crystal, space group, theory, result
W2Co3Rh3, "Pm, no. 6", DFT-r2SCAN, G 129 GPa; Young's modulus 333 GPa; Poisson's ratio 0.29; mass per unit volume 13.6 g/cm3; bulk modulus 265 GPa; elastic anisotropy (universal index) 0.19
PdPt2Be3, "P-3m1, no. 164", DFT-r2SCAN, spectral width of the indefinite-permittivity range 0.00 eV; average interband ε₂ between 800 and 2500 nm 22
Zr4GeTe5, "C2/m, no. 12", r2SCAN+rVV10, average interband ε₂ between 800 and 2500 nm 14
LaAu2InGa, P4/nmm, DFT-r2SCAN, colour parameter L* 80; colour parameter a* -2; yellowness (b*) 14; chroma C* 15